Calculated properties

At the CCSD(T)//PBE0-D3(BJ) level, the gas-phase reaction Sc(N(CH3)2)3 → ScH(N(CH3)2)2 + CH3NCH2 (remark: the same calculation in ωB97M-V missed its lab check on main-group barriers; the saddle lies below the separated products) shows an activation enthalpy at 298 K (one step) of 109.5 kJ/mol.
According to r²SCAN + transition-state theory with a kT/h prefactor, oxygen vacancy (V_O) close to the interface between amorphous SiO2 and amorphous InGaZnO4 (model 2) (2.1 Å into the amorphous InGaZnO4 from interface 2, total charge 0, reaction: the O vacancy + H2 → 2 H on its cations) (remark: one path at one site in one model; the H2 is bound to the site; not checked against measurements) has a log10 of the zero-point-corrected reverse rate per second (at 125 °C) of -0.2 and a log10 of the zero-point-corrected reverse rate per second (at 400 °C) of 5.4.
At the r²SCAN+rVV10 level, thiophene adsorbed on amorphous Si2N2O with 1.7 NH2, 3.4 OH and 3.4 NH per nm² (molecularly adsorbed at 0.85 per nm²) (remark: one small patch, and a learned potential made the glass; the surface is metastable, as it has a lower form) shows a deformation energy of the surface of 0.01 eV, a deformation energy of the adsorbate of 0.00 eV, an interaction energy of the deformed adsorbate and surface of -0.53 eV and a nonlocal dispersion term of the adsorption energy of -0.28 eV.
At the r²SCAN+rVV10 level, an isolated slab of 12 cation layers cleaved from bulk α-Al2O3 (corundum, R-3c) along the (10-10) plane (each surface loses 2 O per 62 Å² cell and gains 2 F per O lost, hkl referred to a 4.8 × 4.8 × 13.0 Å cell) (remark: not checked against measurements) shows a mean bond length in cation layer 7 (counted from the face with the higher vacuum level) of 1.898 Å, a mean bond length in cation layer 8 (counted from the face with the higher vacuum level) of 1.899 Å, a mean bond length in cation layer 9 (counted from the face with the higher vacuum level) of 1.901 Å, a mean bond length in cation layer 10 (counted from the face with the higher vacuum level) of 1.888 Å, a mean bond length in cation layer 11 (counted from the face with the higher vacuum level) of 1.877 Å and a mean bond length in cation layer 12 (counted from the face with the higher vacuum level) of 1.822 Å.
At the DFT-r2SCAN level, a Ga atom (bonded to 4 O at 1.82 to 1.86 Å) in amorphous Ga-Zn-O with Ga:Zn = 1:2 (no defects, quench #2) (remark: such values missed their lab check; a learned potential made the glass) shows a quadrupole coupling C_Q of ⁷¹Ga of 7.6 MHz and a field-gradient asymmetry η of 0.40.
According to RPBE + defect scattering theory, Ir substituting for Si in orthorhombic nickel monosilicide [Pnma, No. 62] (remark: not checked against measurements) has a residual resistivity in the dilute limit (averaged over directions) of 26.8 μΩ cm per at.%.
At the r²SCAN+rVV10 level, a three-layer MoSe2/WSe2/WSe2 vdW heterostack with MoSe2 at the bottom and stacking order AbA-CaC-AcA (stacking sequence read from the bottom up, capital letters denote anions, lattice-matched by strain) (remark: not checked against measurements) shows a spacing between the facing atomic planes of layers 1 and 2 (from the bottom) of 3.264 Å and a spacing between the facing atomic planes of layers 2 and 3 (from the bottom) of 3.265 Å.
According to DFT-r2SCAN, a single Ga interstitial in amorphous sp² BN (EF at midgap) (remark: not checked against measurements; the glass is a bond-switching model) has a most stable charge state of 1 e.
At the PBEsol on r²SCAN geometries level, C on Al's site at the antiphase boundary on (110) in cubic aluminum arsenide [F-43m, No. 216] (after a lateral shift from the ideal structure, charge state +1) (remark: not checked against measurements; the reference site may not be converged) shows a segregation energy (on the site nearest the fault plane, negative if bound) of -1.443 eV.
At the DFT-HSE06 level, C substituting for As in monoclinic arsenic(III) selenide [P2_1/c, No. 14] (site 4e (3 × Se, mean bond length 2.42 Å)) (remark: not checked against measurements) shows a transition level above valence band (+1/0) of 0.58 eV, a transition level below conduction band (+1/0) of 1.48 eV, a transition level above valence band (0/-1) of 1.49 eV and a transition level below conduction band (0/-1) of 0.57 eV.
According to r²SCAN+rVV10, single Co atom on freestanding 1H-WS2 monolayer with one S vacancy in the top S layer (adsorption from the upper side, relaxed) has a Bader charge of Co of 0.15 e, a Hirshfeld moment of Co of 1.60 μB, a net spin moment of 1 μB and a shortest Co-W distance of 2.49 Å.
According to transition-state theory on r²SCAN+rVV10, the reaction [I]* + Hf(NMe2)4 → NMe2* + [I]Hf(NMe2)3 (Hf(NMe2)4 = tetrakis(dimethylamido)hafnium) at a full inhibitor layer of iodoethane (bound by EtI → C2H4* + I* + ½ H2; 2.7 per nm²), less one molecule per cell, on bare W(110) surface (1.48 nm² supercell, gas pressure 10 Pa) (remark: not checked against measurements; from a constrained structure, not a true saddle; the reference layer relaxed to a lower form; with estimated vibrations) has a log10 of the net rate per site in s⁻¹, ignoring competing reactions (150 °C) of -3.6, a log10 of the net rate per site in s⁻¹, ignoring competing reactions (250 °C) of -4.2 and a log10 of the net rate per site in s⁻¹, ignoring competing reactions (350 °C) of -4.6.
At the transition-state theory on optB88-vdW//r²SCAN+rVV10 level, the reaction Mo(CO)5* + H2 → Mo(CO)5(H2) (which leaves the surface) on amorphous Si3N4 with 4.3 NH2 and 4.3 NH per nm², carrying the product of Mo(CO)6 → Mo(CO)5* + CO (1.16 nm² supercell, gas pressure 10 Pa) (remark: not checked against measurements; its edge-sharing tetrahedra may be unusually reactive; one patch of a glass that a learned potential made; the slab has a lower form) shows a log10 of the net rate per site in s⁻¹, ignoring competing reactions (150 °C) of -7.7, a log10 of the net rate per site in s⁻¹, ignoring competing reactions (250 °C) of -5.5, a log10 of the net rate per site in s⁻¹, ignoring competing reactions (350 °C) of -4.0 and a log10 of the net rate per site in s⁻¹, ignoring competing reactions (450 °C) of -2.9.
According to optB88-vdW//rev-vdW-DF2, SiBr3Cl adsorbed on the Si-terminated (112) surface of tetragonal MoSi2 (remark: the same calculation in rev-vdW-DF2 missed its lab check) has an adsorption energy (negative if bound) of -0.64 eV and a formation energy (against HCl(g), SiH4(g), HBr(g) and H2(g)) of -3.76 eV.
At the RPBE level, pseudomorphic Ir on Pd(110) (remark: the same calculation in r2SCAN+rVV10 missed its lab check on wetting; the slab's magnetism may be an artefact) shows an energy per atom to add monolayer 2 from the unstrained bulk metal of -0.24 eV.
According to r²SCAN on r²SCAN+rVV10 geometries, the adsorbed product of the step TiCl4 → TiCl3* + Cl* on bare Mo(110) (coverage 0.89 per nm²) (remark: the product may have lower forms) has a work function with the adsorbate of 4.16 eV.
At the DFT-r2SCAN level, a free-standing 1.1 nm thick (100) film of cubic cobalt monosilicide [P2_13, No. 198] (20 atomic layers, Co/Si termination on both surfaces, each cut 0.87 Å above the next Co/Si layer, ordered O adlayer on the top surface at 5.2 atoms/nm², T = 300 K, transport along the lower-conductance in-plane <100> direction) (remark: not checked against measurements; magnetic here, unlike the bulk, perhaps spuriously; for the clean film: functionals differ widely on its moments) shows a ratio to the clean film's ballistic conductance (along the same crystal direction) of 0.894.
At the HSE06-D3(BJ)//r²SCAN+rVV10 level, the etch step (*Ge)2GeF2 + HF(g) + H2O(g) → (*Ge)GeF3 + *GeH + H2O(g) (HF breaking the Ge-Ge back bond, with H2O as the proton's relay; once the site has reacted with 1 HF) on Si0.5Ge0.5(100)-2×1 capped with one H per dimer atom (in-plane supercell area: 1.22 nm2) (remark: not checked against measurements; one random arrangement of the alloy) shows a co-adsorption energy of both molecules before reaction (negative if bound) of -0.89 eV, a reaction energy (from the separated reactants to the separated products) of 0.09 eV, a reaction energy (from the separated reactants to the adsorbed products, before desorption) of -0.25 eV and a desorption energy of the gaseous product of 0.34 eV.
According to DFT-HSE06, C substituting for O in magnesia (neutral defect with 2 unpaired electrons) has an on-site force constant of C (softest direction) of 13.4 eV/Å², an on-site force constant of C (intermediate direction) of 13.4 eV/Å² and an on-site force constant of C (stiffest direction) of 15.9 eV/Å².
According to optB88-vdW//rev-vdW-DF2, the reaction C2* → 2 C* on Al-terminated Al3Ta(110) (remark: the same calculation in rev-vdW-DF2 missed its lab check; a much lower path may exist) has an activation barrier from the adsorbed reactant of 2.21 eV.
According to HSE06 (relaxed in HSE06), V_O in a-In-Ga-Zn-O (In:Ga:Zn = 1:3:6) (154-atom supercell, sample 6) (remark: a learned potential made the glass; not checked against measurements; corrected for the glass's own relaxation) has a long-range migration barrier from the deepest site (charge +2) of 1.33 eV.
According to HSE06 on r²SCAN geometries, an In atom (bonded to 6 O; 3.56 Å from the defect) at an O vacancy (charge 0; the missing O was bonded to 2 In and 1 Ga; nearest metals Ga at 1.1 Å, In at 2.0 Å, In at 3.0 Å, Zn at 3.2 Å and In at 3.6 Å) in non-crystalline InGaZnO4 formed by cooling at 270 kelvin per picosecond (remark: such values missed their lab check, which had only other elements; a learned potential made the glass; includes a lasting rearrangement of the glass) has a quadrupole coupling C_Q of ¹¹⁵In of -133 MHz.
At the RPA@PBEsol//r²SCAN+rVV10 level, SiMe3(OMe) adsorbed on bare TiN(100) (molecularly adsorbed at 0.86 per nm²) (remark: not checked against measurements) shows an adsorption energy (negative if bound) of -0.76 eV.
According to RPBE//r²SCAN+rVV10, Cl-covered Pt(110) at a coverage of 6.9 Cl atoms/nm², starting from the clean surface (in-plane supercell area: 0.87 nm2) (remark: its electronic state is in doubt; r2SCAN+rVV10 missed its lab check on level shifts; r2SCAN+rVV10's magnetism here may be an artefact) has a work function of 6.02 eV and a change in work function from the unmodified surface of 0.90 eV.
According to harmonic transition-state theory on RPBE//rev-vdW-DF2, the splitting of CH3OH* into CH3* and OH* on the CoSi2(111) surface with silicon as the outermost layer has a log10 of the forward rate constant in s⁻¹ (200 °C) of 4.0, a log10 of the forward rate constant in s⁻¹ (300 °C) of 5.8, a log10 of the forward rate constant in s⁻¹ (400 °C) of 7.1, a log10 of the backward rate constant in s⁻¹ (300 °C, per site at unit coverages) of -5.2 and a log10 of the reaction probability per collision from the gas (300 °C) of -10.3.
According to ωB97X-D3(BJ), gaseous TaOF⁺ (doublet, cation of: fluorooxotantalum) has a Hirshfeld charge on the Ta atom of 1.35 e, a Hirshfeld charge on the O atom of -0.24 e, a Hirshfeld charge on the F atom of -0.11 e, a Hirshfeld spin population on the Ta atom of 1.01, a Hirshfeld spin population on the O atom of -0.01 and a Hirshfeld spin population on the F atom of 0.01.
According to RPBE, substitutional Zn in fcc cobalt has a local moment on the solute of -0.1 μB and a change in the total moment from the defect of -2.4 μB.
At the optB88-vdW//rev-vdW-DF2 level, the reaction AlH(CH3)2Cl* + Ti(CH3)Cl2* → Ti(CH3)2Cl2* + AlH(CH3)Cl* on Al-terminated γ-TiAl(110) (remark: the same calculation in rev-vdW-DF2 missed its lab check; a bond is so stretched that an adsorbate may be little more than its pieces; close to its periodic image, so may depend on the cell's size; a lower path, on which other bonds change too, may exist; the barrier may be far too high, as the path may not begin at the reactant's lowest pose; only an estimate, as no saddle converged) shows an activation barrier from the separately adsorbed reactants of 0.71 eV.
At the ωB97X-D3(BJ) level, the transition state of the gas-phase silylation TiCl4 + SiHCl3 → Ti(SiCl3)Cl3 + HCl (singlet path) shows a H-Cl distance (forming bond) of 1.44 Å and a H-Cl Mayer bond order (forming bond) of 0.54.
At the DFT-PBEsol level, Pca2_1 Hf0.5Zr0.5O2:(Y,Gd) with 6.25% Y and 6.25% Gd on the cation sublattice and 3.12% charge-compensating V_O on the O sublattice (no applied stress, random alloy modelled by one Hf14Zr14Y2Gd2O62 SQS, single-domain, axis convention: 1 the longest axis, 3 parallel to P on the fluorite-referenced branch) (remark: not checked against measurements) shows a piezoelectric constant e33 of -0.66 C/m², a piezoelectric constant e31 of 0.13 C/m², a piezoelectric constant e32 of -1.07 C/m², a piezoelectric constant e15 of 0.24 C/m² and a piezoelectric constant e24 of 0.76 C/m².
At the ωB97M-V with measured sublimation enthalpies level, the reaction NbF5(g) + 5/3 SiH3CH3(g) → Nb(s) + 5/3 SiF3CH3(g) + 5/2 H2(g) (remark: this method missed its lab check) shows a reaction enthalpy at 298 K of -3.35 eV.
At the DFT (LDA) level, RP Sr3Ti2O7 ((001) film at +3% biaxial strain, space group Cmc21, the ideal Ruddlesden-Popper cell's axes a ≤ b) (remark: the same calculation in r2SCAN+rVV10 missed its lab check; the cell is polar, so this may be a frozen ferroelectric's response; r2SCAN+rVV10 missed a lab check of how strain shifts anatase's soft mode) shows a soft-mode frequency along a of 139 cm-1, a soft-mode frequency along b of 139 cm-1, a soft-mode frequency along c of 199 cm-1, a soft-mode share of the ionic permittivity along a of 0.22, a soft-mode share of the ionic permittivity along b of 0.22 and a soft-mode share of the ionic permittivity along c of 0.25.